{"formula": "La₃Ta₂N₆(101) surface", "sg": "No. 139", "case": "d_slab = 7.9 Å", "xc": "PET-MAD-S 1.6 (machine-learned potential)", "surface energy γ [J/m2]": 1.26}
{"formula": "Pt₄AgCu₅(101) surface", "sg": "No. 123", "case": "d_slab = 10.8 Å", "xc": "PET-MAD-S 1.6 (machine-learned potential)", "surface energy γ [J/m2]": 1.85}
{"formula": "MgRh₂(101̄0) surface", "sg": "No. 194", "case": "d_slab = 8.8 Å", "xc": "PET-OMAD-S (machine-learned potential)", "surface energy γ [J/m2]": 1.62}
{"formula": "Li2BaCaP2", "sg": "P-3m1", "case": "(11-20) surface, 11.0 Å film", "xc": "SCAN+rVV10", "remark": "doubtful: it includes the strain energy of another functional's geometry", "surface energy γ [J/m2]": 0.87}
{"formula": "ordered CdSe₀.₅Te₀.₅(110) surface", "sg": "No. 122", "case": "d_slab = 4.4 Å", "xc": "PET-MAD-S 1.6 (machine-learned potential)", "surface energy γ [J/m2]": 0.27}
{"formula": "In2Au2Sn", "sg": "P-3m1", "case": "(10-11) surface, 10.1 Å film", "xc": "HSE06", "remark": "doubtful: it includes the strain energy of another functional's geometry", "surface energy γ [J/m2]": 0.55}
{"formula": "BaMnPtO₆(112̄0) surface", "sg": "No. 149", "case": "d_slab = 10.2 Å", "xc": "BLYP", "remark": "doubtful: it includes the strain energy of another functional's geometry", "surface energy γ [J/m2]": 0.66}
{"formula": "L12 PuPd₃(111) surface", "case": "d_slab = 7.0 Å", "xc": "PBEsol", "surface energy γ [J/m2]": 1.56}
{"formula": "V₂O₃(001) surface", "sg": "No. 12", "case": "d_slab = 12.9 Å", "xc": "PBEsol", "remark": "doubtful: the cells may be in different spin or electronic states, so their differences needn't come from the stated change", "surface energy γ [J/m2]": 1.06}
{"formula": "TiNbGe(101̄0) surface", "sg": "No. 189", "case": "d_slab = 5.9 Å", "xc": "r2SCAN+SOC", "remark": "doubtful: it includes the strain energy of another functional's geometry", "surface energy γ [J/m2]": 2.45}
{"formula": "Ga2Al2NP3", "sg": "R3m", "case": "(11-20) surface, 7.3 Å film", "xc": "r2SCAN+D3(BJ)", "surface energy γ [J/m2]": 0.76}
{"formula": "ordered AlP₀.₄Sb₀.₆(100) surface", "sg": "No. 44", "case": "d_slab = 6.2 Å", "xc": "HSE06", "surface energy γ [J/m2]": 0.73}
{"formula": "ordered Cd₀.₂Hg₀.₄Zn₀.₄Se(010) surface", "sg": "No. 44", "case": "d_slab = 8.3 Å", "xc": "PET-MAD-S 1.6 (machine-learned potential)", "surface energy γ [J/m2]": 0.30}
{"formula": "K4PdAs2", "sg": "R-3m", "case": "(11-20) surface, 8.3 Å film", "xc": "r2SCAN", "surface energy γ [J/m2]": 0.33}
{"formula": "KZnP(112̄0) surface", "sg": "No. 187", "case": "d_slab = 12.1 Å", "xc": "r2SCAN+rVV10", "surface energy γ [J/m2]": 0.71}
{"formula": "LaPt(110) surface", "sg": "No. 225", "case": "d_slab = 16.8 Å", "xc": "r2SCAN", "surface energy γ [J/m2]": 1.08}